Formula & Space group & Case & Functional & Result \\
\hline
YSc2InN4 & Pmmm & +3% biaxial strain in the (100) plane, other dimensions held & DFT-PBEsol & mean distance to the nearest neighbour 2.325 Å; shortest distance from N to its first shell of neighbours 2.309 Å; longest distance from N to its first shell of neighbours 2.406 Å \\
ReWO$_6$ & P4/mmm & applied [001]–[100] shear of +1.2% & DFT-PBE & mean distance to the nearest neighbour 1.899 Å; shortest distance from O to its first shell of neighbours 1.887 Å; longest distance from O to its first shell of neighbours 1.929 Å \\
GeBrI & P3m1 & in the SnBrI lattice & rev-vdW-DF2 & mean distance to the nearest neighbour 2.975 Å; mean distance from the Ge site to its 6 nearest neighbours 2.998 Å \\
Zn$_3$S$_2$Se & Cc & ε = -2.4% along [100], all other strain components zero & DFT (LDA) & mean distance to the nearest neighbour 2.286 Å; shortest distance from Zn to its first shell of neighbours 2.262 Å; longest distance from Zn to its first shell of neighbours 2.382 Å \\
PdRuFe$_2$ & Pmmm & in the Fe$_2$CoPd lattice & DFT-PBEsol & mean distance to the nearest neighbour 2.524 Å; mean distance from the Ru site to its 12 nearest neighbours 2.559 Å \\
In$_5$S$_5$Cl & P2$_1$/m & +2.25% biaxial strain in (001), no Poisson relaxation & DFT-PBE & mean distance to the nearest neighbour 2.668 Å; shortest distance from S to its first shell of neighbours 2.541 Å; longest distance from S to its first shell of neighbours 2.765 Å \\
VMoNb$_2$O$_8$ & Pm & ε = +2% along [100], all other strain components zero & DFT-PBEsol & mean distance to the nearest neighbour 1.981 Å; shortest distance from Nb to its first shell of neighbours 1.955 Å; longest distance from Nb to its first shell of neighbours 2.102 Å \\
Ti$_2$SnZrPb$_2$Sr$_2$O$_{12}$ & I4mm & -3% biaxial strain in (110), no Poisson relaxation & DFT-PBEsol & mean distance to the nearest neighbour 2.063 Å; shortest distance from Ti to its first shell of neighbours 1.804 Å; longest distance from Ti to its first shell of neighbours 2.000 Å \\
InLiPI & R3m & in the LiInPBr lattice & PBE+D3(BJ) & mean distance to the nearest neighbour 2.665 Å; mean distance from the I site to its 3 nearest neighbours 2.832 Å \\
Re$_2$WS$_6$ & - & free-standing 2D crystal & DFT-PBE & mean distance to the nearest neighbour 2.385 Å; height between the outermost atoms 3.263 Å; lattice constant a 3.087 Å; lattice constant b 17.26 Å; mean distance from the Re site to its 6 nearest neighbours 2.404 Å \\
MnHgSSe & P3m1 & in the HgZnSSe lattice & DFT-PBEsol & mean distance to the nearest neighbour 2.411 Å; mean distance from the Mn site to its 4 nearest neighbours 2.443 Å \\
AgS$_4$Cl & I4$_1$/a & in the AgS$_4$Br lattice & DFT-PBEsol & mean distance to the nearest neighbour 2.254 Å; mean distance from the Cl site to its 8 nearest neighbours 3.321 Å \\
SiSSe & P3m1 & applied [1$\bar{1}$00]–[0001] shear of +0.75% & PBE+D3(BJ) & mean distance to the nearest neighbour 2.371 Å; shortest distance from Se to its first shell of neighbours 2.428 Å; longest distance from Se to its first shell of neighbours 2.430 Å \\
AlCo & Pm$\bar{3}$m & in the IrAl lattice & DFT (r2SCAN) & mean distance to the nearest neighbour 2.593 Å; mean distance from the Co site to its 8 nearest neighbours 2.593 Å \\
Cu$_9$TiPt$_2$ & P4/mmm & in the Pt$_2$NiCu$_9$ lattice & DFT-PBEsol & mean distance to the nearest neighbour 2.558 Å; mean distance from the Ti site to its 12 nearest neighbours 2.562 Å \\
antiperovskite GaMn$_3$C & - & in the Mn$_3$AlC lattice & DFT-PBEsol & mean distance to the nearest neighbour 2.035 Å; mean distance from the Ga site to its 12 nearest neighbours 2.658 Å \\